First-principles data

Crystal; System; Theory; Remark; Binding energy Eb of the molybdenum 3d5/2 level with respect to the Fermi energy after calibration to one experimental line [eV]; Mo 3d5/2 binding energy shift relative to the substrate peak [eV]
clean Mo(110); "surface Mo atom (bonded to 10 Mo, and to O of the adsorbate; 0.1 Å above the adsorbate-free surface's top heavy atom; one of 2 alike) beside reacted MoOCl4 (split into ClMoO (on Mo) and 3 × Cl (on Mo)), adsorbate coverage of 0.89 per nm²"; RPBE ΔSCF on r2SCAN+rVV10 geometries; "its lab check passed, but had no case like this; other products may be lower"; 227.89; -0.01